PBEsol gives Ti4MgN5 (Immm, no. 71) (remark: without LO-TO splitting) a top optical phonon of 618 cm-1. HSE06 gives Fe3S (I-4) a density of states within about 0.4 eV of the Fermi level of 0.324 states/eV per atom, a spin polarisation near the Fermi level of -80.20 % and a largest spin moment on one atom of 3.026 μB. MACE-MPA-0 (machine-learned potential) predicts that InZn3Ag3 (P63/m, no. 176) (remark: without LO-TO splitting) has a top optical phonon of 153 cm-1. HISS gives V4O2HF7 (P1, no. 1) (remark: doubtful) a hole mass (harmonic mean over directions) of 5.335 m_e. PBEsol+DMFT gives BiInCuCo (Pmn21, no. 31) a largest lasting moment of a d shell in the paramagnet of 0.409 μB, a largest instantaneous moment of a d shell of 1.440 μB and a mass enhancement of the quasiparticles of 1.579. r2SCAN predicts that C on the B site (C(B)) in CrB-type tungsten monoboride (site fraction 1/14) has a density of states within about 0.4 eV of the Fermi level of 0.369 states/eV per atom. r2SCAN predicts that Ir3Ti (P63/mmc, no. 194) has a density of states within about 0.4 eV of the Fermi level of 0.749 states/eV per atom. HSE12 predicts that Co on the Fe site (Co(Fe)) in a sheet of FeYF6 (dopant: Co, 25%) has an ionization energy of 11.1 eV. HISS gives B on the C site (B(C)) in ZnBaCO3F2 (P63/m, no. 176) (dopant: B, 25%) a computed widest gap near the Fermi level of 5.956 eV, a computed gap between filled and empty levels of 1.464 eV, a net spin moment of the cell of 1 μB and a largest spin moment on one atom of 0.239 μB. HSE06+D3 gives a sheet of BiSe2 (C2/m) (2 layers) an ionization energy of 5.3 eV. SevenNet-0 (machine-learned potential) predicts that GdMn2Si2 (I4/mmm) has a volume of 16 Å³/atom. PBEsol predicts that KCsAs2F8 (C2, no. 5) has an onset of strong absorption (10 per μm) of 4.921 eV, a reflectance at 589 nm of 5.453 %, a refractive index at 589 nm of 1.609, an extinction coefficient at 589 nm of 0.000, a refractive index at 193 nm of 2.249 and an extinction coefficient at 193 nm of 0.308. r2SCAN+D3(BJ)+SOC predicts that the (0001) surface of Ba2Sr7 (P-3m1) (12.3 Å film) has a work function of 2.5 eV. rMS-RPBEl predicts that AlInBP3 (P3m1, no. 156) (remark: doubtful: it includes the strain energy of another functional's geometry) has an energy of formation of -0.1 eV/atom. r2SCAN gives Pd5Ag3 (Imm2, no. 44) a volume of 16 Å³/atom. r2SCAN predicts that a neutral missing In atom (v(In)) in InCu2O4 (I41/a, no. 88) (supercell of 28 atoms) has a mean outward shift of the defect site's first shell of neighbours of 0.184 Å and a largest shift of a host atom of 0.245 Å.